Computed values

Q: What does HSE06 ΔSCF on r2SCAN+rVV10 geometries give for a surface Zr atom (bonded to 5 O, and to F of the adsorbate; 1.0 Å below the adsorbate-free surface's top heavy atom) beside the adsorbed product of the step WF5* → WF4* + F* (earlier: WF6 dissociates at its bond to F) on bare monoclinic ZrO2(-111) (coverage 0.75 per nm²) (remark: its lab check passed, but had no case like this; its calibration, in a metal, may not carry over; the product may have lower forms; less sure for a transition metal in a compound)?
A: The core-level Zr 3d5/2 binding energy (from the vacuum level of the adsorbate-free surface, calibrated to one measured line) is 187.28 eV.

Q: What does r2SCAN ΔSCF on r2SCAN+rVV10 geometries give for a Zr atom (in C9H17N2Zr; bonded to 2 N and 5 C, and to Ge of the surface) of the adsorbed product of the step Ge-H* + ZrCp(NMe2)3 → Ge-Zr(C5H5)(NMe2)2* + HNMe2 on hydrogen-passivated Ge(100)-2×1 surface with a single H on every dimer atom (0.78 nm⁻² coverage) (remark: its lab check passed, but had no case like this; its calibration, in a metal, may not carry over; the product may have lower forms; less sure for a transition metal in a compound)?
A: The core-level Zr 3d5/2 binding energy (from the vacuum level of the adsorbate-free surface, calibrated to one measured line) is 185.16 eV.